Calculated properties

Formula, Space group, Functional, Result
cubic perovskite BaPaO₃, -, r2SCAN shifted to the HSE06 gap, refractive index at long wavelengths 2.10; electronic permittivity 4.42; refractive index at 589 nm 2.32; onset of direct absorption at 1 per μm 1.84 eV; calculated onset above band gap 0.38 eV; onset of direct absorption at 10 per μm 2.31 eV
C₁₀H₁₆B₂N₂O₂, "C2/c, No. 15", r2SCAN+rVV10 shifted to the HSE06 gap, refractive index at long wavelengths 1.71; electronic permittivity 2.91; refractive index at 589 nm 1.75; birefringence at long wavelengths 0.300; birefringence at 589 nm 0.342; Abbe number 25
K4Ti4OBr12, C2/m, r2SCAN+U+rVV10 shifted to the HSE06 gap, refractive index at long wavelengths 1.96; electronic permittivity 3.85; birefringence at long wavelengths 0.304; birefringence at 589 nm 0.746; onset of direct absorption at 1 per μm 1.97 eV; calculated onset above band gap 0.02 eV
Cs2K2ZnBi2, R-3m, r2SCAN+rVV10 shifted to the HSE06 gap, refractive index at long wavelengths 2.50; electronic permittivity 6.23; refractive index at 589 nm 3.35; birefringence at long wavelengths 0.520; birefringence at 589 nm 1.342; onset of direct absorption at 1 per μm 1.75 eV
Ce₂OSBr₂, "Pmc2₁, No. 26", r2SCAN+rVV10 shifted to the HSE06 gap, refractive index at long wavelengths 2.03; electronic permittivity 4.12; refractive index at 589 nm 2.10; birefringence at long wavelengths 0.052; birefringence at 589 nm 0.067; onset of direct absorption at 1 per μm 2.62 eV
NaZnVO4, I-4, r2SCAN shifted to the HSE06 gap, refractive index at long wavelengths 1.79; electronic permittivity 3.22; refractive index at 589 nm 1.84; birefringence at long wavelengths 0.006; birefringence at 589 nm 0.007; Abbe number 27
LiIn₂S₃I, "Cm, No. 8", r2SCAN+rVV10 shifted to the HSE06 gap, refractive index at long wavelengths 2.23; electronic permittivity 4.99; refractive index at 589 nm 2.37; birefringence at long wavelengths 0.053; birefringence at 589 nm 0.049; onset of direct absorption at 1 per μm 2.64 eV
pyrite-type CdSe₂, "Pa3̄, No. 205", r2SCAN+rVV10 shifted to the HSE06 gap, refractive index at long wavelengths 2.90; electronic permittivity 8.40; refractive index at 589 nm 3.71; onset of direct absorption at 1 per μm 1.75 eV; calculated onset above band gap 0.25 eV; onset of direct absorption at 10 per μm 2.06 eV
potassium molybdenum hydride (K₃MoH₈), "I4̄2m, No. 121", r2SCAN shifted to the HSE06 gap, refractive index at long wavelengths 1.75; electronic permittivity 3.05; refractive index at 589 nm 1.79; birefringence at long wavelengths 0.005; birefringence at 589 nm 0.003; Abbe number 26
Li6MgBr2Cl6, Fm-3m, r2SCAN shifted to the HSE06 gap, refractive index at long wavelengths 1.72; electronic permittivity 2.97; refractive index at 589 nm 1.75; Abbe number 48; onset of direct absorption at 1 per μm 7.10 eV; calculated onset above band gap 0.02 eV
Rb2TeSe2, Cmc21, r2SCAN+rVV10 shifted to the HSE06 gap, refractive index at long wavelengths 2.54; electronic permittivity 6.45; refractive index at 589 nm 3.13; birefringence at long wavelengths 0.850; birefringence at 589 nm 1.702; onset of direct absorption at 1 per μm 1.54 eV
FrIF₆, "R3̄, No. 148", r2SCAN shifted to the HSE06 gap with spin–orbit coupling, refractive index at long wavelengths 1.66; electronic permittivity 2.75; refractive index at 589 nm 1.69; birefringence at long wavelengths 0.008; birefringence at 589 nm 0.005; Abbe number 25